Computed values

[harmonic transition-state theory on rev-vdW-DF2] scission of surface-bound Al(CH3)3F into surface-bound Al(CH3)2F and CH3 on Mo(321) (remark: this method missed its lab check on barriers): log10 k_b (s⁻¹ per site, unit coverages) at 300 °C = 1.8
[harmonic transition-state theory on RPBE//rev-vdW-DF2] surface reaction CH3CH2I_ads → C2H5_ads + I_ads on Rh(111) with 3.0 × 10¹⁴ cm⁻² of preadsorbed CH2CHCH2, simulation cell of 1.01 nm² in the surface plane: log10 k_b (s⁻¹ per site, unit coverages) at 300 °C = -1.7
[harmonic transition-state theory on RPBE//rev-vdW-DF2] reaction Ru(CH3CH)Cp(CO)2* → RuCp(CO)2* + CH3CH* on Ru(10-11) (remark: a lower path, on which other bonds change too, may exist): log10 k_b (s⁻¹ per site, unit coverages) at 300 °C = 4.2
[harmonic transition-state theory on rev-vdW-DF2] reaction Ir(MeCp)(cod)* + O* → Ir(cyclo[C(CH2)CHCHCHCH])(cod)* + OH* on Ir(100), cod: 1,5-cyclooctadiene (remark: this method missed its lab check on barriers; an adsorbate's ring lies on the surface, and has nearly left its metal): log10 k_b (s⁻¹ per site, unit coverages) at 300 °C = -20.7